r2SCAN+D3(BJ) run on ScSiSe3 (R-3, rhombohedral), atomically thin sheet, N = 2 layers finished: mean distance to the nearest neighbour = 2.367 Å, height between the outermost atoms = 10.10 Å, mean spacing of the layers = 6.662 Å
GGA-PBEsol run on TiNi6Ge6(10-11) surface (P6/mmm, hexagonal), t_film = 11.3 Å finished: mean distance to the nearest neighbour = 2.400 Å, distance between the film's outermost nuclei = 10.01 Å, shortest distance between two atoms = 2.322 Å
r²SCAN run on MgHgBeS3(11-20) surface (P3m1, trigonal), t_film = 7.7 Å finished: mean distance to the nearest neighbour = 2.242 Å, distance between the film's outermost nuclei = 6.577 Å, shortest distance between two atoms = 2.038 Å
r²SCAN run on FeSi(110) surface (Pm-3m, cubic), t_film = 13.5 Å finished: mean distance to the nearest neighbour = 2.328 Å, distance between the film's outermost nuclei = 11.69 Å, shortest distance between two atoms = 2.296 Å